According to LAK on r²SCAN geometries, InGaZnO4 (R3m) with Sn on 4% of the Zn sites (4.9×10²⁰ cm⁻³) (crystal with Ga and Zn in separate layers, periodic array of neutral dopants, at the undoped r2SCAN lattice, no spin-orbit coupling) (remark: not checked against measurements) has an E_F − E_C of 1.050 eV.